Calculated properties

Crystal; Space group; Functional; Bulk modulus [GPa]
monoclinic Hg2Zn2Se3S; #5; r²SCAN+rVV10; 63